Computed values

Calculations on a neutral Se-on-Te antisite (site 5 of 5) in a sheet of In2Ga4Te5Se (36-atom cell) with r2SCAN (remark: doubtful) yield an EA of 3.5 eV.
With PBEsol, we obtain for the point defect Ga_Al (site 3 of 3) in InAl3PAs3 (space group Pmm2, No. 25) (1 in 12) a substitution energy E_sub of 0.3 eV.
Calculations on Sc2NiCu6(0 0 1) (space group C2/m, No. 12) (11.2 Å film) with r2SCAN yield a DOS within ~0.2 eV of EF of 0.548 states/eV per atom.
With PBEsol, we obtain for NaCu3ZrTe2S2 (space group Cmm2, No. 35) a hole conductivity effective mass (directional harmonic mean) of 0.434 mₑ, a Hill-averaged shear modulus GH of 21.99 GPa, a Hill-averaged Young's modulus of 56.64 GPa, a frequency of the highest optical mode at Γ in the computed cell of 431.5 cm-1, a νH of 0.288 and a polycrystalline P-wave velocity of 3.803 km s⁻¹.
With r²SCAN+SOC, we obtain for a neutral vanadium antisite on the niobium site in Nb2VW (space group P4/mmm, No. 123) (32-atom cell) (remark: not the ground state; doubtful) a DOS within ~0.4 eV of EF of 1.222 states/eV per atom.
Calculations on the point defect Mo_W in Ta3W2 (space group I4/mmm, No. 139) (1 in 10) with r2SCAN yield a lattice constant a of 3.240 Å, a c of 16.23 Å, a mean dopant–neighbour distance over the 8 closest atoms of 2.783 Å and a change in average atomic volume of -0.082 %.
With GAM, we obtain for HfZr2(0 0 1) (space group Cmcm, No. 63) (12.7 Å film) (remark: doubtful: it includes the strain energy of another functional's geometry) a surface energy σ of 2.1 J/m².
Calculations on LaScZn2(1 1 0) (space group P4/mmm, No. 123) (7.3 Å film) with r²SCAN+SOC yield a vacuum work function of 3.4 eV.
With r2SCAN, we obtain for the (001) surface of TlFeBr3 (space group Pnma) (22.6 Å film) a surface energy σ of 0.1 J/m².
With PBEsol, we obtain for the neutral point defect Ba_Cu in Ba2CuO2F2 (space group I4/mmm, No. 139) (35-atom cell, from the pure elements) a formation energy E_f of -0.3 eV.
With r²SCAN+rVV10, we obtain for HfZrGe2O8 (space group P-1, No. 2) (remark: doubtful: it includes the strain energy of another functional's geometry) a formation energy from the elements of -2.8 eV atom⁻¹.
Calculations on the point defect Hf_W (site 2 of 2) in Ti3Nb2W2N7 (space group P3m1, No. 156) (25% Hf) with r2SCAN yield a lattice constant a of 2.908 Å, a c of 19.64 Å, a mean dopant–neighbour distance over the 6 closest atoms of 2.248 Å and a change in average atomic volume of 1.191 %.
Calculations on δ-Pd2Al3(11-20) (8.4 Å film) with LDA yield a calculated bandgap energy of 0.0 eV.
Calculations on Sr2Mn4SiGe3 (space group Amm2, No. 38) with PBEsol (remark: doubtful: it relaxed to a cell whose proportions differ from the given one's by over 8%) yield a DOS within ~0.4 eV of EF of 0.592 states/eV per atom, a spin polarization near the Fermi level of -31.00 %, a Hill-averaged shear modulus GH of 56.53 GPa, a Hill-averaged Young's modulus of 136.8 GPa, a frequency of the highest optical mode at Γ in the computed cell of 358.9 cm-1 and a maximum local spin moment of 2.119 μ_B.
With LDA, we obtain for the neutral point defect Vac_Al (site 1 of 2) in In5GaAl2As8 (space group Pm, No. 6) (32-atom cell) (remark: doubtful: the moment doesn't fit the electron count, so bands are partly filled on this k-mesh) a cell spin magnetic moment of 0.551 μ_B and a maximum local spin moment of 0.167 μ_B.
With PET-OMat-S (machine-learned potential), we obtain for the neutral point defect Sb_As in In2Al2AsSb3 (space group P1, No. 1) (32-atom cell, from the pure elements) a formation energy E_f of 0.3 eV.
Calculations on In2HfO5 (space group Cmcm, No. 63) with r2SCAN yield a formation energy from the elements of -2.5 eV atom⁻¹.
Calculations on Pd4Pt2AlIn (space group I4/mmm, No. 139) with SCAN+rVV10 yield a formation energy from the elements of -0.6 eV atom⁻¹.
With HISS, we obtain for InGa4P4Sb(1 0 0) (space group Imm2, No. 44) (4.0 Å film) an EA of 3.6 eV.
With r²SCAN+rVV10, we obtain for the point defect N_C (next to 3 Si and 1 Ta) in TaTi2SiC4 (space group P3m1, No. 156) (1 in 16) a DOS within ~0.4 eV of EF of 0.215 states/eV per atom.
Calculations on a neutral Al interstitial in MgGd3AlS7 (space group P63) (24-atom cell) with HSE06 yield a calculated max. energy gap near EF of 1.949 eV, a calculated gap between the highest occupied and lowest unoccupied levels of 0.156 eV, a cell spin magnetic moment of 43 μ_B and a maximum local spin moment of 7.226 μ_B.
Calculations on the point defect B_C in Hf4C2SbTe (space group P-6m2, No. 187) (1 in 8) with PET-MAD-S 1.6 (machine-learned potential) yield a substitution energy E_sub of 0.5 eV.
With SevenNet-l3i5 (machine-learned potential), we obtain for SnGeSi2O8 (space group Pm, No. 6) a bulk modulus B0 of 234 GPa.
Calculations on Ba2IrCuS6 (space group I4/m, No. 87) with PBEsol yield a calculated bandgap energy of 0.0 eV.